DFT results

In$_5$P$_4$As (space group No. 160), shear strain of +4.5% between the [0001] and [1$\bar{1}$00] directions by LAK => average electron effective mass 0.08 m0
Zn$_2$SnGeO$_6$ (space group No. 146), (0001) in-plane biaxial strain of +1.5% by DFT (PBE) => average electron effective mass 0.18 m0
Ge3Cl8 (space group P21/c), +1.6% uniaxial strain along [010], other dimensions held by rev-vdW-DF2 (remark: doubtful) => average electron effective mass 1.47 m0
AgHgBiS3 (space group Cc) by DFT (PBEsol) => average electron effective mass 0.41 m0